DFT results

r2SCAN+rVV10 run on organosilicate glass (SiCOH) with two methyl groups to three Si (modelled as Si27C18O45H54), reaction Si-O + H2 → Si-H + H-O of one molecule with one Si-O bond, at one 1.64 Å bond picked as typical, with the attacked Si bonded to 3 O and 1 C, and the leaving O to 2 Si at an angle of 138° to the bond, in the product (remark: the glass is a bond-switching model) finished: interatomic distance from the attacked Si center to the leaving-group O = 3.67 Å, distance from the molecule-derived attacking H to the attacked Si site = 1.49 Å, r(attacking H···transferred H) = 1.87 Å, O(leaving)–H(transferred) distance = 0.97 Å